First-principles data

Within r2SCAN, 193Ir Mössbauer spectroscopy of Mg2Ir5PtB2 (P4/mbm, #127) is found to have a mean IS (vs. metallic Ir) of -0.34 mm/s.

193Ir Mössbauer spectroscopy of MoIr2 (Cmcm, #63) was studied in r2SCAN, where its mean IS (vs. metallic Ir) equals 0.65 mm/s.

Within r2SCAN, 193Ir Mössbauer spectroscopy of NiIr4In5 (P4/mmm, #123) is found to have a mean IS (vs. metallic Ir) of -1.40 mm/s.

193Ir Mössbauer spectroscopy of Zr2Ir2SbAs (Pm, #6) was studied in r2SCAN, where its mean IS (vs. metallic Ir) equals 0.30 mm/s.